PbZrO2Se (P4mm)
functional: DFT (PBE)
remark: doubtful
mean electron effective mass: 0.61 electron masses

kyanite (Al2SiO5), ε_[001] = -1.5%, uniaxial
functional: DFT (r2SCAN)
mean electron effective mass: 0.42 electron masses

HfCl4 (hafnium(IV) chloride) (P2/c), ε_[001] = +0.5%, uniaxial
functional: DFT-LDA
remark: doubtful: the differences between the cells may be largely numerical noise or rounding
mean electron effective mass: 2.59 electron masses

orthorhombic GeS (Pnma), -2.4% biaxial strain in the (100) plane
functional: rev-vdW-DF2
mean electron effective mass: 0.24 electron masses

BiScO3 (P3m1)
functional: DFT (PBE)
mean electron effective mass: 0.32 electron masses

BiAlO3 (I4/mcm), at the lattice parameters of InAlO3
functional: DFT-LDA
mean electron effective mass: 0.19 electron masses

Zr2N2S (P63/mmc), ε_[1-100] = -3%, uniaxial
functional: DFT (r2SCAN)
mean electron effective mass: 0.42 electron masses

HfSnO4 (P4/nbm)
functional: GLLB-SC
mean electron effective mass: 0.43 electron masses

Si2CO6 (C2), -0.5% biaxial strain in the (001) plane
functional: DFT-LDA
mean electron effective mass: 0.54 electron masses

AlTaO4 (aluminum orthotantalate) (Cmc21), ε_[001] = +1.5%, uniaxial
functional: DFT-LDA
mean electron effective mass: 2.13 electron masses

2H-AlCuO2, pressure: 3 GPa
functional: LAK
mean electron effective mass: 0.72 electron masses

YGaAl2O6 (R32), R3-type order, 75% pairs of dissimilar atoms
functional: DFT (PBE)
mean electron effective mass: 0.38 electron masses

HfGeSi2O8 (I-4m2), on the lattice of HfZrSi2O8
functional: DFT (PBEsol)
mean electron effective mass: 0.34 electron masses

thortveitite-type indium pyrosilicate
functional: DFT (PBEsol)
mean electron effective mass: 0.35 electron masses

W5S6Se4 (Cm)
functional: r²SCAN+D3(BJ)
remark: doubtful
mean electron effective mass: 0.56 electron masses

SrPbTi2O6 (P4/mmm), +0.75% biaxial strain in the (001) plane
functional: mBJ
remark: doubtful
mean electron effective mass: 0.84 electron masses

Sc2AlGaO6 (Cm), biaxially strained by -1.2% in the (010) plane
functional: rSCAN
mean electron effective mass: 0.60 electron masses

HfPtSi (F-43m)
functional: LAK
mean electron effective mass: 1.13 electron masses

Ba4Nb2O9 (P-3m1)
functional: DFT (r2SCAN)
remark: doubtful
mean electron effective mass: 0.77 electron masses

Sn2SSe3 (P-3m1), pressure: 1 GPa
functional: r²SCAN+D3(BJ)
mean electron effective mass: 0.32 electron masses

GeSc2TiO6 (R3)
functional: DFT-LDA
remark: doubtful
mean electron effective mass: 2.41 electron masses

Al3Ga2N5 (R-3m)
functional: DFT (PBE)
mean electron effective mass: 0.35 electron masses

YScAlInN4 (Cm), ε_[001] = -2.4%, uniaxial
functional: DFT (PBE)
mean electron effective mass: 0.43 electron masses

CdS (cadmium monosulfide) (P63mc)
functional: DFT (PBEsol)
mean electron effective mass: 0.11 electron masses
expt.: CdS (phase not stated): electron mass = 0.21 m_e (weighted average over directions)

Mg6SeTe5 (Cmmm)
functional: DFT (PBEsol)
mean electron effective mass: 0.22 electron masses

Sn2GeSiO8 (Pm), biaxially strained by +1% in the (001) plane
functional: PBE+D3(BJ)
mean electron effective mass: 0.19 electron masses

Ga3AlB2N6 (P-6m2)
functional: vdW-DF-cx
mean electron effective mass: 0.81 electron masses

SnSi3O8 (C2/m), -3% biaxial (010) strain at constant perpendicular cell length
functional: DFT (r2SCAN)
mean electron effective mass: 0.45 electron masses

double perovskite LiLa2TaO6
functional: DFT (PBEsol)
mean electron effective mass: 2.16 electron masses

NaNbO2S (P4/mmm)
functional: DFT (PBEsol)
remark: doubtful
mean electron effective mass: 0.24 electron masses

Ca2AuN (Fm-3m), pressure: 10 GPa
functional: DFT (PBEsol)
remark: doubtful: the gap is so narrow that the bands may be inverted
mean electron effective mass: 0.13 electron masses

Pt3ZnO6 (Cmmm), ε_[100] = +1%, uniaxial
functional: DFT (r2SCAN)
mean electron effective mass: 0.64 electron masses